Computed values

According to DFT (r2SCAN), NbGaSb (P4/nmm) has a Nb 4d electron count per atom (filled states) of 4.4, an occupied Nb 4d band center relative to the Fermi level of -1.95 eV, a Ga 4s electron count per atom (filled states) of 1.0, an occupied Ga 4s band center relative to the Fermi level of -6.16 eV, a Ga 4p electron count per atom (filled states) of 2.1 and an occupied Ga 4p band center relative to the Fermi level of -2.87 eV.